Simulation summary

We ran LDA on the (11-20) facet of ordered Ga0.5Al0.5Sb [R3m, No. 160] (d_slab = 8.7 Å) (remark: doubtful: it includes the strain energy of another functional's geometry) and found that its surface energy γ is 0.68 J/m². We ran AM05 on the (10-10) facet of Ga4PtRhLi2 [R-3m, No. 166] (d_slab = 5.0 Å) (remark: doubtful: it includes the strain energy of another functional's geometry) and found that its surface energy γ is 1.20 J/m². We ran PBEsol on the (100) facet of CoFeMn [Fmm2, No. 42] (d_slab = 4.1 Å) (remark: doubtful) and found that its surface energy γ is 2.75 J/m². We ran PBE on the (110) facet of tetragonal WB (d_slab = 4.4 Å) (remark: doubtful: it includes the strain energy of another functional's geometry) and found that its surface energy γ is 2.49 J/m². When the (11-20) facet of ZnK4CSe [R3m, No. 160] (d_slab = 5.5 Å) is calculated with MACE-MPA-0 (machine-learned potential), the surface energy γ is 0.11 J/m². We ran PBE on the (11-20) facet of NiTiSi4 [R-3m, No. 166] (d_slab = 5.5 Å) and found that its surface energy γ is 1.47 J/m². When the (11-20) facet of Ga3PAs2 [P3m1, No. 156] (d_slab = 5.9 Å) is calculated with PBEsol, the surface energy γ is 0.78 J/m². We ran PBEsol on the (11-20) facet of HgCd2SeTe2 [P3m1, No. 156] (d_slab = 6.7 Å) and found that its surface energy γ is 0.26 J/m². When the (11-20) facet of WC-type NbN (d_slab = 5.9 Å) is calculated with PET-OMat-S (machine-learned potential), the surface energy γ is 2.66 J/m². When the (100) facet of löllingite-type RuAs2 (d_slab = 10.9 Å) is calculated with LDA (remark: doubtful: it includes the strain energy of another functional's geometry), the surface energy γ is 2.45 J/m². We ran r2SCAN on the (010) surface of orthorhombic PtSi [Pnma] (3.6 Å film) and found that its surface energy γ is 1.22 J/m². When the (010) surface of In3AlGa2P3As3 [Cm] (6.1 Å film) is calculated with r2SCAN+D3(BJ) (remark: doubtful: it includes the strain energy of another functional's geometry), the surface energy γ is 0.79 J/m². When the (010) surface of Pb5SSe4 [Immm] (12.4 Å film) is calculated with SevenNet-l3i5 (machine-learned potential), the surface energy γ is 0.13 J/m². When the (100) facet of HgCd2SSe2 [Imm2, No. 44] (d_slab = 4.3 Å) is calculated with PBE+D3 (remark: doubtful: it includes the strain energy of another functional's geometry), the surface energy γ is 0.38 J/m². When the (11-20) facet of ordered AlAs0.5Sb0.5 [R3m, No. 160] (d_slab = 4.2 Å) is calculated with PET-OMat-S (machine-learned potential), the surface energy γ is 0.47 J/m². We ran PBEsol on the (010) facet of Cu2Ni [Immm, No. 71] (d_slab = 7.2 Å) (remark: doubtful: it includes the strain energy of another functional's geometry) and found that its surface energy γ is 2.40 J/m².